We ran GFN1-xTB (tight binding) on WMo3Se8 (space group P-6m2, #187) (+1.5% biaxial strain in the (0001) plane, other dimensions held) (remark: doubtful: it relaxed to a cell whose proportions differ from the given one's by over 8%) and found that its total energy per atom referenced to zero strain is 4.516 meV atom⁻¹ and its mean in-plane stress (negative in compression) is 2.374 GPa.

When Ca5CdO6 (space group Cm) (+1.5% uniaxial strain along [100]) is calculated with PET-OMAD-S (machine-learned potential), the total energy per atom referenced to zero strain is 1.355 meV atom⁻¹ and the uniaxial stress (tension positive) is 1.843 GPa.

When In2GeSiO7 (space group Cm, #8) (+1.5% shear strain between [100] and [010]) is calculated with DFT (PBEsol), the total energy per atom referenced to zero strain is 0.413 meV atom⁻¹ and the shear stress σ_s is 0.758 GPa.

When GaAl4P5 (space group Imm2, #44) (+1% uniaxial strain along [010]) is calculated with GFN1-xTB (tight binding), the total energy per atom referenced to zero strain is 0.664 meV atom⁻¹ and the uniaxial stress (tension positive) is 0.978 GPa.

When beta-magnesium arsenide (+2% biaxial strain in the (10-10) plane) is calculated with PET-MAD-S 1.6+D3(BJ) (machine-learned potential), the total energy per atom referenced to zero strain is 4.878 meV atom⁻¹ and the mean in-plane stress (negative in compression) is 1.825 GPa.

We ran SevenNet-0 (machine-learned potential) on MgCd3S2Se2 (space group Amm2, #38) (+2.4% biaxial strain in the (010) plane, other dimensions held) and found that its total energy per atom referenced to zero strain is 10.14 meV atom⁻¹ and its mean in-plane stress (negative in compression) is 2.376 GPa.

When HZO (space group P21, #4) (+2.4% biaxial strain in the (001) plane) is calculated with DFT (PBEsol) (remark: doubtful), the total energy per atom referenced to zero strain is 16.68 meV atom⁻¹.

When Li2AuP (space group P63/mmc, #194) (-1.2% biaxial strain in the (0001) plane) is calculated with MACE-MPA-0 (machine-learned potential), the total energy per atom referenced to zero strain is 2.590 meV atom⁻¹ and the mean in-plane stress (negative in compression) is -2.279 GPa.

We ran DFT (PBE) on HfSiC2 (space group P63mc, #186) (+1.5% biaxial strain in the (0001) plane, other dimensions held) and found that its total energy per atom referenced to zero strain is 6.661 meV atom⁻¹ and its mean in-plane stress (negative in compression) is 5.238 GPa.

When SiSn (space group Cm, #8) (+1% biaxial strain in the (001) plane) is calculated with GFN1-xTB (tight binding), the total energy per atom referenced to zero strain is 1.619 meV atom⁻¹ and the mean in-plane stress (negative in compression) is 0.956 GPa.

When rhombohedral barium titanate (-1.5% uniaxial strain along [0001], other dimensions held) is calculated with vdW-DF-cx, the total energy per atom referenced to zero strain is 2.388 meV atom⁻¹ and the uniaxial stress (tension positive) is -4.085 GPa.

We ran Stillinger-Weber (force field) on a 2D slab of tungsten disulfide (+1% uniaxial strain in its plane, at right angles to a shortest lattice vector) and found that its total energy per atom referenced to zero strain is 1.078 meV atom⁻¹ and its uniaxial stress (tension positive) is 1.214 N/m.

We ran PBE+D3(BJ) on a 2D slab of In2TeSe (+2% biaxial strain in its plane) and found that its total energy per atom referenced to zero strain is 5.567 meV atom⁻¹ and its average in-plane stress (tensile positive) is 1.128 N/m.

When CsAu3O2 (space group P-3m1, #164) (-2.25% biaxial strain in the (10-10) plane, other dimensions held) is calculated with PET-MAD-S 1.6 (machine-learned potential) (remark: doubtful: it relaxed to a cell whose proportions differ from the given one's by over 8%), the total energy per atom referenced to zero strain is 2.652 meV atom⁻¹ and the mean in-plane stress (negative in compression) is -0.857 GPa.

We ran PBE+D3(BJ) on orthorhombic tridymite (silica) (space group C2221, #20) (+1% biaxial strain in the (001) plane) and found that its total energy per atom referenced to zero strain is 0.691 meV atom⁻¹ and its mean in-plane stress (negative in compression) is 0.807 GPa.

When PtCuAsS2 (space group Cmc21, #36) (+2.4% uniaxial strain along [010]) is calculated with DFT (r2SCAN), the total energy per atom referenced to zero strain is 4.005 meV atom⁻¹ and the uniaxial stress (tension positive) is 3.014 GPa.

We ran SevenNet-0 (machine-learned potential) on Hf3ZrO8 (space group P-4m2, #115) (+1% biaxial strain in the (100) plane) and found that its total energy per atom referenced to zero strain is 1.518 meV atom⁻¹ and its mean in-plane stress (negative in compression) is 2.073 GPa.

When SrPbSn2O6 (space group I-42m) (+2% uniaxial strain along [001]) is calculated with DFT (PBE), the total energy per atom referenced to zero strain is 2.956 meV atom⁻¹ and the uniaxial stress (tension positive) is 3.493 GPa.

We ran PET-OMat-S (machine-learned potential) on ferroselite (iron diselenide) (+2.4% uniaxial strain along [010]) and found that its total energy per atom referenced to zero strain is 7.351 meV atom⁻¹ and its uniaxial stress (tension positive) is 5.916 GPa.

We ran rev-vdW-DF2 on a 2D slab of SnGeSe2 (+1.5% biaxial strain in its plane) and found that its total energy per atom referenced to zero strain is 2.592 meV atom⁻¹ and its average in-plane stress (tensile positive) is 1.356 N/m.

We ran GFN1-xTB (tight binding) on InGa3N3Sb (space group P3m1) (-0.5% biaxial strain in the (0001) plane) and found that its total energy per atom referenced to zero strain is 0.387 meV atom⁻¹ and its mean in-plane stress (negative in compression) is -1.033 GPa.

When MgZnAl4O8 (space group F-43m) (+0.75% biaxial strain in the (001) plane) is calculated with SevenNet-l3i5 (machine-learned potential), the total energy per atom referenced to zero strain is 0.824 meV atom⁻¹ and the mean in-plane stress (negative in compression) is 1.789 GPa.

When molybdenum phosphide (space group P63/mmc, #194) (+2% biaxial strain in the (0001) plane) is calculated with SevenNet-l3i5 (machine-learned potential), the total energy per atom referenced to zero strain is 3.653 meV atom⁻¹ and the mean in-plane stress (negative in compression) is 1.998 GPa.

When VRuO4 (space group Cmmm, #65) (-1% biaxial strain in the (001) plane) is calculated with CHGNet 0.3.0 (machine-learned potential) (remark: doubtful: it relaxed to a cell whose proportions differ from the given one's by over 8%), the total energy per atom referenced to zero strain is 1.432 meV atom⁻¹ and the mean in-plane stress (negative in compression) is -2.210 GPa.

When Pb2SeTe (space group Pmc21, #26) (+1.5% biaxial strain in the (100) plane) is calculated with MACE-MPA-0 (machine-learned potential), the total energy per atom referenced to zero strain is 2.142 meV atom⁻¹ and the mean in-plane stress (negative in compression) is 0.658 GPa.

We ran PET-OMAD-S (machine-learned potential) on HfTiSi2 (space group Pmc21) (+2% biaxial strain in the (001) plane) and found that its total energy per atom referenced to zero strain is 9.971 meV atom⁻¹ and its mean in-plane stress (negative in compression) is 5.005 GPa.

We ran DFT (r2SCAN) on 4H-silicon carbide (space group P63mc, #186) (-0.8% biaxial strain in the (0001) plane) and found that its total energy per atom referenced to zero strain is 2.689 meV atom⁻¹ and its mean in-plane stress (negative in compression) is -5.197 GPa.

When Cs2Ni2Cl3I3 (space group Cm, #8) (+1% uniaxial strain along [001]) is calculated with CHGNet 0.3.0+D3(BJ) (machine-learned potential) (remark: doubtful), the total energy per atom referenced to zero strain is 0.239 meV atom⁻¹ and the uniaxial stress (tension positive) is 0.241 GPa.

We ran DFT (PBEsol) on ScGaAl2N4 (space group P-42m) (+1.6% biaxial strain in the (001) plane) and found that its total energy per atom referenced to zero strain is 3.383 meV atom⁻¹ and its mean in-plane stress (negative in compression) is 2.902 GPa.

When zinc silicate phase II (+1.5% biaxial strain in the (001) plane) is calculated with rigid-ion Morse (force field), the total energy per atom referenced to zero strain is 1.676 meV atom⁻¹ and the mean in-plane stress (negative in compression) is 1.645 GPa.

When MgZnO2 (space group P3m1, #156) (-1% uniaxial strain along [1-100]) is calculated with rigid-ion Morse (force field), the total energy per atom referenced to zero strain is 0.334 meV atom⁻¹ and the uniaxial stress (tension positive) is -0.891 GPa.

When EuSrTi2O6 (space group I-42m, #121) (-1% biaxial strain in the (100) plane) is calculated with MACE-MPA-0 (machine-learned potential), the total energy per atom referenced to zero strain is 2.676 meV atom⁻¹ and the mean in-plane stress (negative in compression) is -3.551 GPa.